LDA predicts that a neutral tellurium-on-yttrium antisite defect (Te(Y)) (next to 3 In, 2 Te and 10 Y) in Y10In3Te3 [P-62m, No. 189] (32 atoms/cell) has a DOS near EF (about ±0.4 eV) of 0.890 states/eV per atom.
SevenNet-l3i5 (machine-learned potential) predicts that Al8N4As3P [Cm, No. 8] has an average volume per atom of 15 A^3/atom.
LDA predicts that Pb4Cd2O4Br3Cl [P1, No. 1] has a conduction-band effective mass of 0.42 m_e.
LDA gives the (100) surface of SrPd2P4 [I4/mmm, No. 139] (film 13.8 angstroms in thickness) (remark: doubtful) a work function Φ of 4.5 eV.
r²SCAN predicts that Ca2MgCo2 [C2/m] (remark: doubtful: it relaxed to a cell whose proportions differ from the given one's by over 8%) has a DOS near EF (about ±0.4 eV) of 0.738 states/eV per atom, a spin polarization P close to the Fermi level of -29.01 %, a GH of 26.92 GPa, an E_Hill of 67.58 GPa, a highest spin moment of any atom of 1.790 μB and a Poisson's ratio (Voigt–Reuss–Hill average) of 0.255.
HSE06 gives a neutral zinc-on-carbon antisite defect (Zn(C)) in V4ZnC2S [P-6m2, No. 187] (32-atom cell, μi = μi(pure element)) (remark: doubtful: it includes the strain energy of another functional's geometry) an E_f of 5.0 eV.
PET-MAD-S 1.6 (machine-learned potential) gives W substituting for Zr in ZrZn3 [P63/mmc] (1 in 6) an energy of substitution of 2.6 eV.
r²SCAN gives a neutral Cu interstitial in Sr2ScO3Cl [P4/nmm] (28-atom cell) a net spin magnetisation per cell of 0.999 μB and a highest spin moment of any atom of 0.267 μB.
GAM gives NiCu3 [R-3m] a DOS near EF (about ±0.4 eV) of 0.714 states/eV per atom.
PBEsol predicts that substitutional aluminum on the zinc site (Al(Zn)) in CaZn [R-3m, No. 166] (1 out of 14) has an energy of substitution of 0.0 eV.
PBEsol predicts that a neutral indium-on-arsenic antisite defect (In(As)) (5-fold site) in In3AsSb2 [Cm, No. 8] (24 atoms/cell) has a DOS near EF (about ±0.4 eV) of 0.383 states/eV per atom.
MS-B86bl gives a neutral Ta-on-Pt antisite (next to 6 Se) in a sheet of Pt3TaTeSe7 (36-atom cell) a DOS near EF (about ±0.4 eV) of 0.168 states/eV per atom.